Within harmonic transition-state theory on RPBE//rev-vdW-DF2, the cleavage of HI* to H* + I* on Rh(111) with a preadsorbed F adlayer of areal density 11.9 nm⁻² (1.01 nm² surface supercell) (remark: an adsorbed state may be short-lived; no saddle, as the path falls straight to the products; the reactant is unbound in this method, so this means little) is found to have a base-10 logarithm of the forward reaction rate constant in s⁻¹ at 200 °C of 12.1, a base-10 logarithm of the forward reaction rate constant in s⁻¹ at 300 °C of 12.1 and a base-10 logarithm of the forward reaction rate constant in s⁻¹ at 400 °C of 12.0.